DFT results

Q: What does DFT (PBEsol) give for Ga2AlP3 (Cm) (at 4 GPa)?
A: The volume is 19.4 Å³ per atom.

Task: estimate the DFT (PBEsol) result for Fe2Ir (Cmcm, no. 63) (remark: not the ground state).
Answer: net magnetic moment 0.00 μB per atom

Task: estimate the DFT (PBEsol) result for manganese distannide (I4/mcm, no. 140).
Answer: net magnetic moment 0.66 μB per atom

Q: What does HSE06+D3 give for monoclinic benzene (C6H6) (P2_1/c, no. 14) (-1.5% (001) biaxial strain)?
A: The longest distance from C to its first shell of neighbours is 1.083 Å and the strain normal to the (001) plane is 1.507 %.

Q: What does rev-vdW-DF2 give for TiW2S8 (P-3m1, no. 164)?
A: The formation energy is -0.51 eV per atom.

Task: estimate the DFT (PBEsol) result for Pb3Zn2Te5 (R-3m, no. 166).
Answer: density of states within about 0.2 eV of the Fermi level 0.106 states/eV per atom

Task: estimate the HSE12 result for Ti5Al2C3 MAX phase (+2% (11-20) biaxial strain).
Answer: calculated band gap 0.00 eV

Q: What does TM give for Ir3Fe3Pd (Cmcm) (at 6 GPa)?
A: The density of states within about 0.4 eV of the Fermi level is 0.995 states/eV per atom and the largest spin moment on one atom is 2.693 μB.

Q: What does DFT (PBEsol) give for CrRuCo4Al2 (R-3m, no. 166)?
A: The transverse speed of sound in a polycrystal is 3.407 km/s and the elastic Debye temperature is 500.6 K.

Q: What does PET-MAD-S 1.6 (machine-learned potential) give for CdTa2Mo (P4/mmm)?
A: The shear modulus (Hill average) is 60.19 GPa, the Young's modulus (Hill average) is 158.7 GPa, the elastic constant C11 is 226.4 GPa, the elastic constant C12 is 122.7 GPa, the elastic constant C13 is 125.4 GPa and the elastic constant C33 is 149.5 GPa.

Q: What does MACE-MPA-0 (machine-learned potential) give for Sc3VN4 (P2/c) (remark: without LO-TO splitting)?
A: The highest zone-center phonon frequency is 617 cm⁻¹.

Task: estimate the HSE06 hybrid DFT result for Lu3C2 (P-3m1).
Answer: elastic constant C33 79.79 GPa, elastic constant C44 9.74 GPa and Poisson's ratio (Hill average) 0.277

Q: What does LAK give for ZnGa2SnN4 (Pm, no. 6)?
A: The mean electron effective mass is 0.13 electron masses.

Task: estimate the DFT (PBEsol) result for RuCo3NiAg3 (P1, no. 1) (P1 configuration, 40% heteroatomic pairs).
Answer: volume 13.2 Å³ per atom

Task: estimate the HSE06 hybrid DFT result for BaCo3Cu2 (P6/mmm, no. 191).
Answer: net magnetic moment 0.80 μB per atom

Q: What does DD-RSH-CAM give for C6H4BrNO (P21) (at 2 GPa)?
A: The calculated smallest direct gap is 3.962 eV.

Q: What does DFT (PBEsol) give for PbNb6O16 (Amm2, no. 38)?
A: The calculated band gap is 1.67 eV.

Q: What does DFT-LDA give for manganese ditelluride (Cmce, no. 64)?
A: The density of states within about 0.2 eV of the Fermi level is 0.695 states/eV per atom, the spin polarisation near the Fermi level is -44.97 % and the largest spin moment on one atom is 2.287 μB.
When MnTe2 (cubic, Pa-3) is measured, the ordered moment is 5 μB (for Mn, 4.2 K).

Task: estimate the r2SCAN meta-GGA result for Ca8Co (Fm-3m, no. 225) (ε_[110] = -1.5%, uniaxial).
Answer: energy relative to the unstrained cell 0.847 meV/atom and uniaxial stress, positive in tension -0.487 GPa

Q: What does OFR2 give for ZnSnSe (P3m1)?
A: The volume is 21.9 Å³ per atom.

Task: estimate the HSE06 hybrid DFT result for Sc2GeO5 (C2/c, no. 15) (ε_[010] = -1%, uniaxial).
Answer: mean electron effective mass 0.71 electron masses

Task: estimate the DFT (PBEsol) result for KMn2Cl7 (Cmmm, no. 65) (remark: not the ground state).
Answer: bulk modulus 10 GPa

Task: estimate the PET-OMat-S (machine-learned potential) result for Sc4SiS4 (Cc) (remark: without LO-TO splitting).
Answer: highest zone-center phonon frequency 407 cm⁻¹

Q: What does MGGAC give for Y2SiCrO8 (I-4, no. 82) (remark: doubtful)?
A: The hole mass (harmonic mean over directions) is 4.291 m_e.

Q: What does DFT (PBEsol) give for Mg3Cd5S8 (R3m)?
A: The formation energy is -0.91 eV per atom.

Q: What does EAM (force field) give for CoPtAl2 (R3, no. 146)?
A: The volume is 14.5 Å³ per atom.

Task: estimate the DD-PBE0 result for Cd3SbCl3 (Pm, no. 6).
Answer: calculated smallest direct gap 1.907 eV

Task: estimate the r2SCAN meta-GGA result for BePbN2 (I-42d, no. 122).
Answer: elastic Debye temperature 455.4 K

Q: What does DFT (PBEsol) give for Fe4Co2PdNi3 (Amm2, no. 38)?
A: The net magnetic moment is 1.59 μB per atom.

Task: estimate the GAM result for indium gallium zinc oxide (R3m, no. 160) (-3% (11-20) biaxial strain).
Answer: volume 12.1 Å³ per atom

Q: What does PBE0@PBE give for InGa2Al3N6 (P3m1, no. 156) (-1.5% (0001) biaxial strain)?
A: The calculated smallest direct gap is 2.927 eV.

Task: estimate the r2SCAN meta-GGA result for NbNi2 (Fd-3m, no. 227).
Answer: density of states within about 0.2 eV of the Fermi level 1.661 states/eV per atom, shear modulus (Hill average) 93.34 GPa, Young's modulus (Hill average) 246.2 GPa, elastic constant C11 323.6 GPa, elastic constant C12 178.4 GPa and elastic constant C44 110.4 GPa